DFT results

Formula	Symmetry	Case	Theory	Lower vibrational energy ħω of H perpendicular to the migration path (host atoms fixed) [meV]	Higher vibrational energy ħω of H perpendicular to the migration path (host atoms fixed) [meV]
Ta (tantalum)	P4₂/mnm	hydrogen diffusing interstitially, top of the minimum-energy path for diffusion along [001], 3 Ta in the first coordination shell of H	r2SCAN	195	228